Task: estimate the r2SCAN+rVV10 result for C$_{10}$H$_{9}$N$_{3}$O$_{2}$ [P2$_{1}$].
Answer: distance to the next valence band 0.00 eV

Q: What does r2SCAN give for L21 MnRh$_{2}$Ge?
A: The electrons per atom (filled shells, Ge 4p) is 2.9 and the band centre from the Fermi level (filled shells, Ge 4p) is -4.93 eV.

Q: What does r2SCAN+rVV10 give for PuSrTl$_{2}$Cl$_{8}$ [P2/m]?
A: The volume is 28.7 Å³ per atom.

Q: What does r2SCAN+U give for MnAgO$_{2}$ [C2/m]?
A: The formation energy is -1.40 eV per atom.